DFT results

ZnBa2SbO6 (Fm-3m) was studied in r2SCAN+D3(BJ), where its average DOS within approximately ±0.2 eV of the Fermi level equals 0.961 states/eV per atom. La2N (P4/mmm) (on the lattice of La2O) was studied in PBEsol, where its average DOS within approximately ±0.2 eV of the Fermi level equals 0.710 states/eV per atom, its ⟨vF⟩ equals 5.060 10⁵ m/s, its directionally averaged bare plasma frequency equals 5.348 eV, its basal-plane Drude plasma energy ħω_p equals 5.375 eV, its unscreened plasma frequency along c equals 5.293 eV and its direction-averaged ρλ equals 10.76 10⁻¹⁶ Ω m².